{"compound": "Cs2NaAsCl6", "space_group": "Fm-3m", "method": "MACE-MPA-0 (machine-learned potential)", "highest phonon frequency at q = 0 for the cell used in the calculation [cm-1]": 254.3}
{"compound": "ordered Mg0.25Cd0.5Hg0.25S", "space_group": "Pm", "system": "-2.4% [001] uniaxial strain", "method": "r2SCAN", "remark": "without LO-TO splitting", "highest Γ-point phonon frequency [cm-1]": 344}
{"compound": "Ca3PbS4", "space_group": "P4/mmm", "method": "PBEsol", "hole effective mass (harmonic mean over directions) [m_0]": 0.163, "G_VRH [GPa]": 37.39, "VRH Young's modulus [GPa]": 93.16, "polycrystalline Poisson's ratio ν (Hill average)": 0.246, "aggregate compressional wave velocity V_P [km/s]": 5.233}
{"compound": "Cu3AsSe4", "space_group": "P-43m", "system": "at a pressure of 1.5 GPa", "method": "HSEsol", "DOS near E_F (about ±0.2 eV) [states/eV per atom]": 0.135}
{"compound": "ZrVSn", "space_group": "P4/nmm", "method": "PET-MAD-S 1.6 (machine-learned potential)", "heat of formation [eV atom⁻¹]": -0.36}
{"compound": "GaAl2PAs2", "space_group": "I-4m2", "method": "PBEsol", "heat of formation [eV atom⁻¹]": -0.43}
{"compound": "CsZnAs", "space_group": "P63/mmc", "method": "LDA", "remark": "without LO-TO splitting", "highest Γ-point phonon frequency [cm-1]": 245}
{"compound": "InGa2AlAs4", "space_group": "Pmm2", "system": "+0.8% biaxial strain in the (100) plane", "method": "vdW-DF3-opt1", "calculated bandgap energy [eV]": 0.15}